DFT results

Crystal	Symmetry	Method	Formation energy [eV per atom]
ordered HgSe0.8S0.2	R3m	r2SCAN+rVV10	-0.22
SnPo	P63/mmc	r2SCAN+rVV10	-0.10
Al2Dy2Se5Te	Amm2	r2SCAN+D4	-1.43
NaLiPdH6	F-43m	r2SCAN+rVV10	-0.23
Bi2Ge2O7	P21/c	DFT (r2SCAN)	-1.58
Li7MgNa4Sn4	P-43m	DFT (r2SCAN)	-0.35
Lu2ScAl5O12	I41/acd	DFT (r2SCAN)	-3.53
MgO12W6	R3	DFT-PBEsol	-2.06
MnO6Ti2	P42/mnm	r2SCAN+U	-2.80
B3Be2C2N7	Cm	rev-vdW-DF2	-0.91
Nb2V2C3	C2/m	DFT (r2SCAN)	-0.66
O8Ti5	C2/m	DFT (r2SCAN)	-3.18
AlCsP2Si7	P21/m	hybrid DFT (HSE06)	-0.19
ScTe2Y	R-3m	DFT (r2SCAN)	-1.39
GaNO2Zn2	Cmc21	hybrid DFT (HSE06)	-1.21
Tl4RaSe7	Pmn21	r2SCAN+rVV10	-0.59